abstraction ZrF₄(g) + GeH₃(g) → ZrF₃(g) + GeH₃F(g) / ωB97X-D3(BJ) / Hirshfeld partial charge on the Zr atom of the first product: 0.85 e / interatomic distance R(Ge-F) of the newly created bond in the second product: 1.75 angstrom / Mayer bond order of the second product's new germanium–fluorine bond: 0.92 / Hirshfeld charge on Ge in the second product: 0.41 e